First-principles data

Crystal & Space group & Case & lab value & Theory & Conduction band minimum below the vacuum level [eV] \\
\hline
GeIBr & - & two-dimensional crystal & - & HSE & 3.68 \\
2H-GaAs(10-10) surface & - & 13.9 Å film & GaAs (cubic, F-43m): electron affinity 4.07 eV & GGA-PBEsol & 4.08 \\
Ge-III(001) surface & - & 7.0 Å film, hydrogen-capped & - & DFT-LDA & 3.32 \\
CdHgBe2S4(11-20) surface & P3m1 & 9.3 Å film & - & GGA-PBEsol & 4.05 \\